* Y3Ag4Ga2 (C2/m): r2SCAN electrons per atom (filled shells, Ga 4p) 2.7, band centre from the Fermi level (filled shells, Ga 4p) -2.06 eV
* C5H3AgBrNO3S (C2/c): r2SCAN+rVV10 electrons per atom (filled shells, Br 4p) 5.0, band centre from the valence band top (filled shells, Br 4p) -3.14 eV
* Cs2Ni3Se4 (Fmmm): r2SCAN+rVV10 electrons per atom (filled shells, Cs 5p) 6.0, band centre from the valence band top (filled shells, Cs 5p) -9.09 eV, electrons per atom (filled shells, Ni 3d) 8.8, band centre from the valence band top (filled shells, Ni 3d) -1.44 eV, electrons per atom (filled shells, Se 4p) 4.7, band centre from the valence band top (filled shells, Se 4p) -3.46 eV
* NaFe2Br6 (C2): r2SCAN+U+rVV10 electrons per atom (filled shells, Fe 3d) 6.1, band centre from the valence band top (filled shells, Fe 3d) -4.76 eV, electrons per atom (filled shells, Br 4p) 5.5, band centre from the valence band top (filled shells, Br 4p) -2.02 eV
* CoPt3Ge4 (Pm): r2SCAN electrons per atom (filled shells, Co 3d) 8.0, band centre from the Fermi level (filled shells, Co 3d) -2.10 eV, electrons per atom (filled shells, Pt 5d) 8.9, band centre from the Fermi level (filled shells, Pt 5d) -4.38 eV, electrons per atom (filled shells, Ge 4s) 1.5, band centre from the Fermi level (filled shells, Ge 4s) -9.40 eV
* CuAsSe2 (Pnma): r2SCAN+rVV10 electrons per atom (filled shells, Cu 3d) 9.7, band centre from the valence band top (filled shells, Cu 3d) -2.27 eV, electrons per atom (filled shells, As 4s) 1.9, band centre from the valence band top (filled shells, As 4s) -10.90 eV, electrons per atom (filled shells, As 4p) 2.8, electrons per atom (filled shells, Se 4p) 4.5
* C10H14CoN8O2 (P-1): r2SCAN+rVV10 electrons per atom (filled shells, N 2p) 3.3, band centre from the valence band top (filled shells, N 2p) -4.51 eV, electrons per atom (filled shells, H 1s) 0.7, band centre from the valence band top (filled shells, H 1s) -6.18 eV
* NiTiO3 (P1): r2SCAN+U electrons per atom (filled shells, Ni 3d) 8.2, band centre from the valence band top (filled shells, Ni 3d) -2.81 eV, electrons per atom (filled shells, Ti 3d) 1.9, band centre from the valence band top (filled shells, Ti 3d) -3.79 eV, electrons per atom (filled shells, O 2p) 5.0, band centre from the valence band top (filled shells, O 2p) -3.21 eV
* Ba3Y2O5Cl2 (I4/mmm): r2SCAN electrons per atom (filled shells, Cl 3p) 5.7, band centre from the valence band top (filled shells, Cl 3p) -2.69 eV
* Pb2HgO2Br2 (C2/m): r2SCAN+rVV10 electrons per atom (filled shells, Pb 6s) 1.9, band centre from the valence band top (filled shells, Pb 6s) -6.18 eV, electrons per atom (filled shells, Pb 6p) 1.0, band centre from the valence band top (filled shells, Pb 6p) -2.93 eV, electrons per atom (filled shells, Hg 5d) 9.8, band centre from the valence band top (filled shells, Hg 5d) -6.04 eV
* LaPdAs (P63/mmc): r2SCAN electrons per atom (filled shells, La 5d) 1.9, band centre from the Fermi level (filled shells, La 5d) -3.26 eV, electrons per atom (filled shells, La 4f) 0.2, band centre from the Fermi level (filled shells, La 4f) -2.34 eV, electrons per atom (filled shells, Pd 4d) 9.3, band centre from the Fermi level (filled shells, Pd 4d) -3.68 eV
* La3SeI7 (P3m1): r2SCAN+rVV10 electrons per atom (filled shells, La 5d) 1.7, electrons per atom (filled shells, La 4f) 0.2, band centre from the valence band top (filled shells, La 4f) -0.69 eV, electrons per atom (filled shells, Se 4p) 4.6, band centre from the valence band top (filled shells, Se 4p) -0.82 eV, electrons per atom (filled shells, I 5p) 5.3
* C6H5AsN2S2 (P-1): r2SCAN+rVV10 electrons per atom (filled shells, C 2p) 2.9, band centre from the valence band top (filled shells, C 2p) -4.95 eV, electrons per atom (filled shells, H 1s) 0.7, band centre from the valence band top (filled shells, H 1s) -6.16 eV, electrons per atom (filled shells, As 4s) 1.6, band centre from the valence band top (filled shells, As 4s) -9.59 eV
* LiSrMgSn2 (I-4m2): r2SCAN electrons per atom (filled shells, Sn 5s) 1.6, band centre from the Fermi level (filled shells, Sn 5s) -7.35 eV, electrons per atom (filled shells, Sn 5p) 3.8, band centre from the Fermi level (filled shells, Sn 5p) -1.90 eV
* Sr6Sn2Si (P-62m): r2SCAN electrons per atom (filled shells, Sn 5s) 1.7, band centre from the Fermi level (filled shells, Sn 5s) -6.77 eV, electrons per atom (filled shells, Sn 5p) 4.4, band centre from the Fermi level (filled shells, Sn 5p) -1.30 eV, electrons per atom (filled shells, Si 3p) 4.4, band centre from the Fermi level (filled shells, Si 3p) -1.67 eV
* Na3TiF6 (P21/c): r2SCAN+U electrons per atom (filled shells, Ti 3d) 2.0, band centre from the valence band top (filled shells, Ti 3d) -3.74 eV, electrons per atom (filled shells, F 2p) 5.7, band centre from the valence band top (filled shells, F 2p) -5.67 eV
* Y5Rh6In (Immm): r2SCAN electrons per atom (filled shells, In 5p) 2.1, band centre from the Fermi level (filled shells, In 5p) -3.23 eV
* Pt2RhSi (C2/m): r2SCAN electrons per atom (filled shells, Pt 5d) 8.9, band centre from the Fermi level (filled shells, Pt 5d) -3.90 eV, electrons per atom (filled shells, Rh 4d) 8.3, band centre from the Fermi level (filled shells, Rh 4d) -2.90 eV, electrons per atom (filled shells, Si 3p) 2.6, band centre from the Fermi level (filled shells, Si 3p) -5.35 eV
* C15H14N2OSe (P-1): r2SCAN+rVV10 electrons per atom (filled shells, N 2p) 2.8, band centre from the valence band top (filled shells, N 2p) -6.96 eV, electrons per atom (filled shells, Se 4p) 4.4, band centre from the valence band top (filled shells, Se 4p) -1.61 eV
* Cs6TiS4 (P6_3mc): r2SCAN+rVV10 electrons per atom (filled shells, Cs 5p) 6.0, band centre from the valence band top (filled shells, Cs 5p) -10.77 eV, electrons per atom (filled shells, Ti 3d) 2.7, band centre from the valence band top (filled shells, Ti 3d) -2.82 eV, electrons per atom (filled shells, S 3p) 5.2, band centre from the valence band top (filled shells, S 3p) -3.54 eV
* Cr2ReO6 (P4_2/mnm): r2SCAN+U electrons per atom (filled shells, Cr 3d) 4.0, band centre from the valence band top (filled shells, Cr 3d) -3.07 eV, electrons per atom (filled shells, Re 5d) 4.1, band centre from the valence band top (filled shells, Re 5d) -5.58 eV, electrons per atom (filled shells, O 2p) 4.9, band centre from the valence band top (filled shells, O 2p) -4.56 eV
* MgSc6S8 (Fm-3m): r2SCAN electrons per atom (filled shells, Sc 3d) 1.9, electrons per atom (filled shells, S 3p) 4.9, band centre from the Fermi level (filled shells, S 3p) -4.95 eV
* K4Pa3Si4O17 (C2/m): r2SCAN electrons per atom (filled shells, Si 3p) 0.9, band centre from the valence band top (filled shells, Si 3p) -7.50 eV, electrons per atom (filled shells, O 2p) 4.9, band centre from the valence band top (filled shells, O 2p) -5.79 eV
* NaAgSe (Pnma): r2SCAN electrons per atom (filled shells, Ag 4d) 9.9, band centre from the valence band top (filled shells, Ag 4d) -3.83 eV, electrons per atom (filled shells, Se 4p) 5.1, band centre from the valence band top (filled shells, Se 4p) -2.46 eV